| compound | symmetry | case | functional | remark | result |
|---|---|---|---|---|---|
| gaseous Y(EtCp)3 | - | name: tris(ethylcyclopentadienyl)yttrium | binary-encounter-Bethe (BEB) theory on Hartree-Fock orbitals with an ωB97M-V threshold | not checked against measurements; Hartree-Fock's electronic state may differ from DFT's | electron-impact TICS at 8 eV 0.285 Å²; electron-impact TICS at 10 eV 2.23 Å²; electron-impact TICS at 12 eV 4.71 Å²; electron-impact TICS at 15 eV 9.21 Å²; electron-impact TICS at 20 eV 19.8 Å²; electron-impact TICS at 30 eV 35.7 Å² |
| Sn (single atom) / free-standing pristine 1L 1T-PtS2 | - | - | rev-vdW-DF2 on r2SCAN+rVV10 geometries | not checked against measurements; a trap on the path costs more to leave | penetration barrier through the sheet from the landing site 2.58 eV |
| single substitutional Ru impurity in the surface plane of Rh(111) | - | - | rev-vdW-DF2 | - | Δz of Ru from the topmost clean-surface atoms (positive outward) -0.06 Å; off-site displacement of Ru 0.06 Å; nearest-neighbor Ru–Rh distance 2.60 Å; net charge on ruthenium (Bader partitioning) 0.18 e; maximum atomic displacement d_max in the host 0.03 Å |
| AlH(CH3) adsorbed on Al-terminated γ-TiAl(110) | - | - | rev-vdW-DF2 | this method missed its lab check | formation energy from bulk Al and gaseous CH4 -0.30 eV |
| amorphous SiO2 with 4.1 OH/nm² | - | band of the rock of CH3 bonded to N (the 2nd highest in wavenumber of 3 such; 3 modes per cell) at the reacting site before the step O-H* + O-Hf(C5H5)(NMe2)2* → (O)2Hf(C5H5)(NMe2)* + HNMe2 (earlier: HfCp(NMe2)3 binds at O-H and loses NMe2 as HNMe2), in-plane cell area of 1.5 nm² | DFT (PBEsol) | not checked against measurements; one small patch, and a learned potential made the glass; rough, from few k-points | in-plane IR intensity per cell (x + y) 130 km/mol |
| BaPtIn2 | Cmcm, no. 63 | r2SCAN-optimized geometry with lattice parameters a < c < b | DFT (PBEsol) | - | (ρ₀λ)_a, constant mean free path 22.0 ×10⁻¹⁶ Ω m²; (ρ₀λ)_b, constant mean free path 22.2 ×10⁻¹⁶ Ω m²; c-axis ρ₀λ figure of merit in the constant-mean-free-path approximation 19.1 ×10⁻¹⁶ Ω m²; ratio λ/⟨σ⟩ of mean free path to direction-averaged conductivity (constant λ) 21.0 ×10⁻¹⁶ Ω m² |
| zinc-blende Si0.5Ge0.5 | - | Nb_Si center, ordered-alloy cell, N↑ − N↓ equivalent to 0 μB with defect charge +1 and 1 μB with defect charge 0 | HSE06 hybrid DFT | such energies were too low in their lab check | Eem^vert (e⁻ capture, initial q = +1) 0.58 eV; vertical photoionization energy for hole emission from charge state +1 0.51 eV |
| inward diffusion of B at the Ru/Si-terminated CsCl-type RuSi(110) surface | - | 1.4 B atoms/nm², from its most stable site up to 2.15 Å deep to that 2.15 to 4.3 Å deep | r2SCAN+rVV10 + harmonic transition-state theory on rescaled rev-vdW-DF2 geometries and vibrations | not checked against measurements; a host atom moved far off its site | log10 k (k in s⁻¹) at 200 °C -22.2; log10 k (k in s⁻¹) at 300 °C -16.1; log10 k (k in s⁻¹) at 400 °C -11.9 |
| aqueous cleavage of the Si-O bond of SiF3-OSi(CH3)3 (a cluster model of a silylated oxide or low-k film) by water | - | neat H₂O, associative path, 3 added explicit H₂O | B3LYP-D4/C-PCM | this method missed its lab check; a lower path may exist | ΔG at 25 °C from the lower to the upper of the two points defining the ωB97M-V barrier 77.7 kJ/mol |
| amorphous In-Zn mixed oxide with a molar In-to-Zn ratio of 5:1 | - | O atom (bonded to 2 In and 2 Zn; 3.62 Å from the defect) at an O vacancy (charge 0; the missing O was bonded to 4 In; nearest metals In at 1.8 Å, In at 2.0 Å, In at 2.8 Å, In at 2.8 Å and In at 3.7 Å) | LAK on r2SCAN geometries | such values missed their lab check; a learned potential made the glass; the structure isn't a minimum in HSE06; it may ionize in a larger cell; includes a lasting rearrangement of the glass | ¹⁷O quadrupolar coupling constant C_Q -3.46 MHz |
| CuAl2 (copper dialuminide) | I4/mcm, no. 140 | W_Al center | LAK + defect scattering theory | not checked against measurements | Δρ0,avg/c in the dilute limit 17.8 μΩ cm per at.% |
| a single F adatom on W(110) | - | - | transition-state theory on r2SCAN+rVV10 | this method missed its lab check on barriers; only a scale, as the barrier is under 3 kT | rate constant k_hop(25 °C) per path, easiest direction 9.7e+11 s⁻¹; rate constant k_hop(100 °C) per path, easiest direction 1.2e+12 s⁻¹; rate constant k_hop(250 °C) per path, easiest direction 1.5e+12 s⁻¹; rate constant k_hop(400 °C) per path, easiest direction 1.7e+12 s⁻¹ |